First-principles data

Within one-shot HSE06 on r2SCAN+rVV10 orbitals and geometries, an unsupported 6-cation-layer (001) slab cleaved from ferroelectric o-ZrO₂ (Pca21) (c-axis polarization, (1×2) surface cell, passivated with 2 OH⁻ at the positive polar face and 2 H⁺ at the negative polar face, 1 Al on Zr sites plus 1 F on O sites in a 53 Å² cell, dopants in the top cation layer at the negative polar face) (remark: not checked against measurements; sensitive to the arrangement of H; the k-mesh can miss a band edge) is found to have an ionisation energy of the positively polarised face of 7.27 eV, an IE of the P⁻ face of 7.38 eV, an E_vac − E_CBM at the positive polar face of 2.22 eV, an Eea (negatively polarised face) of 2.33 eV and a theoretical band-gap energy (counting any surface states) of 5.05 eV. a free-standing (101) slab of monoclinic (P21/c) HfO₂ with 3 cation layers (clean surface) was studied in HSE06 on r2SCAN+rVV10 geometries (remark: not checked against measurements; the film left that phase as it relaxed, and what it became depends on the search; the k-mesh can miss a band edge), where its ionisation energy I (mean of top and bottom faces) equals 9.86 eV and its theoretical band-gap energy (counting any surface states) equals 6.64 eV. an unsupported 8-cation-layer (101) slab cleaved from ferroelectric o-ZrO₂ (Pca21) (polar c axis, 3 NH substituting for O per face in a 37 Å² surface cell) was studied in HSE06 on r2SCAN+rVV10 geometries (remark: this method missed its lab check; it may have no barrier to the lower form; sensitive to the arrangement of H; only metastable; the k-mesh can miss a band edge), where its ionisation energy from the bulk band edge (polarisation's positive face) equals 5.71 eV and its E_vac − E_VBM(bulk) at the negative polar surface equals 7.39 eV. a free-standing (1̄11) slab of monoclinic (P21/c) ZrO₂ with 6 cation layers (2 Zr of the outermost cation layer replaced by Sm, with 1 O vacancy, per 44 Å² cell, no adsorbates) was studied in one-shot HSE06 on r2SCAN+rVV10 orbitals and geometries (remark: not checked against measurements; the k-mesh can miss a band edge; 4f levels left out), where its ionisation potential of the dopant-side surface equals 6.43 eV, its ionization energy at the surface far from the dopants equals 7.60 eV, its EEA at the dopant-side face equals 1.40 eV, its surface electron affinity on the side of the slab furthest from the dopant atoms equals 2.58 eV and its theoretical band-gap energy (counting any surface states) equals 5.02 eV.